First-principles data

a-InGaZnO (In:Ga:Zn = 3:1:2), O atom (bonded to 3 In and 1 Zn at 2.05 to 2.40 Å), undefected host, quenched structure no. 2 / HSE06 on r2SCAN geometries (remark: such values missed their lab check; a learned potential made the glass) / ¹⁷O NMR quadrupolar coupling parameter C_Q: 4.43 MHz
amorphous InGaZnO4, O atom (neighbours Zn at 2.09 Å (which has 3 O), In at 2.10 Å (6 O), In at 2.25 Å (5 O), In at 2.33 Å (6 O); 2.57 Å from the defect) at an O vacancy (charge 0; the missing O was bonded to 1 In, 1 Ga and 2 Zn; nearest metals Zn at 1.5 Å, Ga at 2.0 Å, Zn at 2.3 Å, In at 2.9 Å and Ga at 3.3 Å) / r²SCAN (remark: such values missed their lab check; a learned potential made the glass) / ¹⁷O NMR quadrupolar coupling parameter C_Q: 2.18 MHz / asymmetry η_Q of the quadrupole coupling tensor: 0.21
a-InGaZnO (In:Ga:Zn = 1:1:4), O atom (bonded to 1 In, 1 Ga and 2 Zn; 3.90 Å from the defect) at an O vacancy holding two H (charge 0; as two H on metals; the missing O was bonded to 2 Ga and 1 Zn; nearest metals Zn at 1.9 Å, Ga at 1.9 Å, Ga at 2.1 Å, Ga at 3.0 Å and Ga at 3.1 Å) / r²SCAN (remark: such values missed their lab check; a learned potential made the glass; includes a lasting rearrangement of the glass) / ¹⁷O NMR quadrupolar coupling parameter C_Q: -1.52 MHz / asymmetry η_Q of the quadrupole coupling tensor: 0.39
amorphous In-Ga-Zn oxide (In:Ga:Zn = 10:1:1), O atom (bonded to 3 In at 2.05 to 2.15 Å), defect-free, quenched sample 1 / r²SCAN (remark: such values missed their lab check; a learned potential made the glass) / ¹⁷O NMR quadrupolar coupling parameter C_Q: 3.56 MHz / asymmetry η_Q of the quadrupole coupling tensor: 0.68